Computed values

1. Ga-Zn-O in the amorphous phase (Ga:Zn at. ratio 5:1), O atom (bonded to 3 Ga; 2.61 Å from the defect) at an O vacancy with two H 2.7 and 4.2 Å away (charge +2; as one H on metal and a hydroxyl; the missing O was bonded to 3 Ga; the metals nearest to the vacant site are Ga at 2.0 Å, Ga at 2.1 Å, Ga at 2.4 Å, Ga at 2.8 Å and Ga at 3.4 Å): r2SCAN (remark: not checked against measurements; a learned potential made the glass; without the cell's charged background, about 0.2 eV higher per unit of positive charge; with the core hole its sign may differ) initial-state chemical shift of the O 1s binding energy from its mean in the defect-free film -0.42 eV, initial-state O 1s core-level shift (CLS) from the same atom's binding energy in the pristine structure 0.10 eV
2. amorphous In-Ga-Zn oxide (In:Ga:Zn = 2:3:1), O atom (bonded to 3 In and 1 Zn; 2.88 Å from the defect) at interstitial H (charge -1; as H on metal; nearest metals Ga at 1.9 Å, In at 1.9 Å, Ga at 3.0 Å, Ga at 3.2 Å and Ga at 3.3 Å): r2SCAN (remark: not checked against measurements; a learned potential made the glass; usually not the lowest form at this charge; without the cell's charged background, about 0.2 eV higher per unit of positive charge; with the core hole its sign may differ) initial-state chemical shift of the O 1s binding energy from its mean in the defect-free film -0.07 eV, initial-state O 1s core-level shift (CLS) from the same atom's binding energy in the pristine structure -0.28 eV
3. Ga-Zn-O in the amorphous phase (Ga:Zn at. ratio 1:2), O atom (bonded to 1 Ga and 2 Zn; 3.56 Å from the defect) at an O vacancy holding two H (charge +2; as one H on metal and a hydroxyl; the missing O was bonded to 1 Ga and 3 Zn; nearest metals Zn at 1.7 Å, Zn at 2.0 Å, Zn at 2.9 Å, Ga at 3.0 Å and Zn at 3.1 Å): r2SCAN (remark: not checked against measurements; a learned potential made the glass; includes a lasting rearrangement of the glass; without the cell's charged background, about 0.2 eV higher per unit of positive charge; with the core hole its sign may differ) initial-state chemical shift of the O 1s binding energy from its mean in the defect-free film -0.31 eV, initial-state O 1s core-level shift (CLS) from the same atom's binding energy in the pristine structure -0.05 eV
4. amorphous In-Ga-Zn oxide (In:Ga:Zn = 3:2:1), O atom (bonded to 3 In; 3.03 Å from the defect) at an O vacancy (charge 0; the missing O was bonded to 2 In, 1 Ga and 1 Zn; nearest metals In at 1.7 Å, Ga at 1.8 Å, Zn at 2.2 Å, In at 2.4 Å and In at 3.4 Å): r2SCAN (remark: not checked against measurements; a learned potential made the glass; with the core hole its sign may differ) initial-state chemical shift of the O 1s binding energy from its mean in the defect-free film -0.14 eV, initial-state O 1s core-level shift (CLS) from the same atom's binding energy in the pristine structure -0.02 eV
5. amorphous In-Zn oxide (In:Zn = 1:3), O atom (neighbours Zn at 1.97 Å (which has 4 O), Zn at 2.00 Å (4 O), Zn at 2.03 Å (4 O), Zn at 2.15 Å (4 O); 2.53 Å from the defect) at an O vacancy (charge +2; the missing O was bonded to 4 Zn; nearest metals Zn at 2.2 Å, Zn at 2.4 Å, Zn at 2.5 Å, Zn at 2.8 Å and Zn at 3.5 Å): r2SCAN (remark: not checked against measurements; a learned potential made the glass; without the cell's charged background, about 0.2 eV higher per unit of positive charge; with the core hole its sign may differ) initial-state chemical shift of the O 1s binding energy from its mean in the defect-free film 0.71 eV, initial-state O 1s core-level shift (CLS) from the same atom's binding energy in the pristine structure 0.96 eV
6. a-InGaZnO (In:Ga:Zn = 2:1:1), O vacancy holding one H (charge +1): r2SCAN (remark: not checked against measurements; a learned potential made the glass; without the cell's charged background, about 0.2 eV higher per unit of positive charge; with the core hole its sign may differ; some sites include a lasting rearrangement of the glass) initial-state ΔE_B(O 1s) (mean for the defect's O neighbors within 4 Å, referenced to the same atoms in the defect-free cell, averaged over 24 sites) 0.11 eV, initial-state ΔE_B(O 1s) (mean for the defect's O neighbors within 4 Å, referenced to the same atoms in the defect-free cell, lowest of 24 sites) -0.14 eV, O 1s core-level shift ΔE_B in the initial-state approximation, averaged over all O within 4 Å of the defect and referenced to those atoms without the defect (highest value among 24 sites) 0.24 eV
7. In-Ga-O in the amorphous phase (In:Ga at. ratio 3:1), O atom (bonded to 4 In; 3.04 Å from the defect) at an O vacancy (charge 0; the missing O was bonded to 4 In; nearest metals In at 1.5 Å, In at 2.2 Å, In at 2.2 Å, In at 2.5 Å and In at 3.7 Å): r2SCAN (remark: not checked against measurements; a learned potential made the glass; with the core hole its sign may differ) initial-state chemical shift of the O 1s binding energy from its mean in the defect-free film 0.69 eV, initial-state O 1s core-level shift (CLS) from the same atom's binding energy in the pristine structure 0.26 eV
8. InGaZnO4 in a low-density amorphous state at 5.24 g/cm³, O atom (bonded to 2 In and 2 Zn; 3.78 Å from the defect) at an O vacancy with one H 2.6 Å away (charge -1; as H on metal; the missing O was bonded to 2 In and 2 Zn; the metals nearest to the vacant site are In at 1.6 Å, In at 2.0 Å, Zn at 2.2 Å, Zn at 2.3 Å and Ga at 3.4 Å): r2SCAN (remark: not checked against measurements; a learned potential made the glass; metals trap two of the electrons, and in HSE06 such forms are almost never as stable as charge +1; without the cell's charged background, about 0.2 eV higher per unit of positive charge; with the core hole its sign may differ) initial-state chemical shift of the O 1s binding energy from its mean in the defect-free film -0.45 eV, initial-state O 1s core-level shift (CLS) from the same atom's binding energy in the pristine structure -0.15 eV